Hf2Si2O5N2 with an amorphous structure, reaction Hf-O + H2 → Hf-H + H-O of one molecule with one Hf-O bond, at one representative 2.11 Å Hf–O bond, attacked Hf coordinated by 4 O and 2 N, leaving O by 1 Si and 2 Hf at 97° and 100° to that bond
functional: r2SCAN+rVV10
remark: a learned potential made the glass; other bonds change too
zero-point correction to the energy of the molecule beside the bond before it reacts (relative to the free gas and the empty glass): 0.20 eV
zero-point correction to the transition-state energy (relative to the free gas and the empty glass): 0.18 eV

amorphous In-Ga-Zn oxide (In:Ga:Zn = 1:2:1), Ga atom (bonded to 4 O; 3.62 Å from the defect) at an O vacancy holding two H (charge 0; as two H on metals; the missing O was bonded to 1 In, 1 Ga and 1 Zn; nearest metals Zn at 1.8 Å, Ga at 2.1 Å, In at 2.6 Å, Ga at 3.1 Å and Ga at 3.2 Å)
functional: DFT (r2SCAN)
remark: such values missed their lab check; a learned potential made the glass
quadrupole coupling C_Q of ⁷¹Ga: 15.3 MHz
field-gradient asymmetry η: 0.30

alpha-MoO3 (Pnma), B on Mo's site
functional: r2SCAN+rVV10
remark: this charge state isn't settled
distance from the B atom to its nearest neighbour, O (charge +3): 1.35 Å
displacement of the B atom from the lattice site (charge +3): 1.48 Å

pristine Ir(111), band of the C-H stretch of CH3 bonded to N (the lower in wavenumber of 2 such; 3 modes per cell) at the reacting site after the step Hf(NMe2)4 → Hf(NMe2)3* + NMe2*, in-plane cell area of 1.0 nm²
functional: r2SCAN+rVV10
remark: such values missed their lab check in r2SCAN+rVV10; the product may have lower forms
harmonic wavenumber of the band's lowest mode: 2867 cm-1
harmonic wavenumber of the band's highest mode: 2889 cm-1

beta-Si3N4 (P63/m), complex of Hf substituting for Si and antisite Si on the N sublattice, charge 0, spin 1/2, on the N site with 3 Si at a mean 1.74 Å, about C1 symmetry, nucleus: Si with 4 N at 1.71 to 1.76 Å, 3.49 Å from the atom with the most spin
functional: DD-PBE0 on HSE06 geometries
remark: the isotropic part lacks core polarization
isotropic ²⁹Si hyperfine coupling a: -10.3 MHz
axial ²⁹Si hyperfine coupling b (A∥ = a + 2b): -0.30 MHz

4H-SiC (P63mc), Mo on Si's site, 4H polytype, charge -1, spin 3/2, on the quasi-cubic site of Si, about Cs symmetry, nucleus: Si with 4 C at 1.85 to 1.91 Å, 3.06 Å from the atom with the most spin, mean of 3 alike
functional: PBEsol on HSE06 geometries
remark: the isotropic part lacks core polarization
isotropic ²⁹Si hyperfine coupling a: -19.2 MHz
axial ²⁹Si hyperfine coupling b (A∥ = a + 2b): -0.88 MHz

a single Co adatom on monolayer h-BN under 3% of biaxial tension
functional: r2SCAN+rVV10
remark: this method missed its lab check on barriers
hopping diffusion barrier in the easiest direction: 0.152 eV

H-terminated Ge(001)-(2×1) except at the reaction site, reaction H2O(g) → OH* + H* (dissociative adsorption; OH goes to the Sn atom and H to the Ge atom) at the two atoms of one dimer (bare Ge and bare Sn), A = 2.56 nm² per surface cell
functional: r2SCAN+rVV10
length of the new O-Sn bond in the product: 1.99 Å
length of the new H-Ge bond in the product: 1.54 Å

gaseous Si(nBu)F3, name: butyltrifluorosilane
functional: binary-encounter-Bethe (BEB) theory on Hartree-Fock orbitals with an ωB97M-V threshold
remark: this method missed its lab check
peak total electron-impact ionization cross section: 14.6 Å²

Pt(cod)* + O* → Pt(cyclo[CH2CH2CHCHCH2CHCHCH])* + OH* on Pt(111), cod: 1,5-cyclooctadiene
functional: RPBE//rev-vdW-DF2
activation barrier from the separately adsorbed reactants: 1.47 eV

clean tantalum (110) surface, ordered monolayer of the alkyne C20H38 (R-C≡CH → RCC* + ½ H2, R = octadecyl)
functional: rev-vdW-DF2
remark: not checked against measurements; a small difference, which magnifies errors
reaction energy per added molecule (on going from 3.72 to 4.35 per nm², negative if favourable): -5.3 eV
reaction energy per added molecule (on going from 4.35 to 5.21 per nm², negative if favourable): -4.8 eV

the gas-phase addition Mo((CH3)3CN)2Cl2 + H2 → MoH((CH3)3CNH)((CH3)3CN)Cl2
functional: PW6B95-D3(BJ)//ωB97X-D3(BJ)
remark: not checked against measurements
activation enthalpy at 298 K (from separated reactants, singlet path): 147.0 kJ/mol

WSi2 (I4/mmm), vacancy-mediated Pd diffusion, replacing silicon, with a silicon-site vacancy as its partner
functional: PBEsol on r2SCAN geometries
remark: not checked against measurements; activation energies built on it missed their lab check
migration barrier (within the (001) plane): 0.51 eV
upper bound on the migration barrier (in all three dimensions): 2.32 eV
top of the highest hop in which the guest moves (above the lowest guest-vacancy pair): 0.22 eV

borosilicate glass with four B to 15 Si (modelled as Si30B8O72), one N2 molecule, at one cell's lowest site, centred 3.52 Å from the nearest atom of the undisturbed glass, closest contact N to O 3.24 Å
functional: rev-vdW-DF2 on r2SCAN+rVV10 geometries
remark: not checked against measurements; the glass is a bond-switching model
solution energy (from the free gas, negative if bound): -0.32 eV

elementary step PH3* → PH2* + H* on the Al/Cu-terminated θ-CuAl2(101) surface
functional: RPBE//rev-vdW-DF2
remark: not checked against measurements
reaction energy (each species adsorbed separately): -0.37 eV

C2H6* dissociating to C2H5* + H* on Al/Cu-terminated η2-CuAl(001) (b < c < a)
functional: rev-vdW-DF2
remark: this method missed its lab check
activation barrier from the adsorbed reactant: 1.32 eV
energy of the transition state relative to the gas-phase reactant: 1.10 eV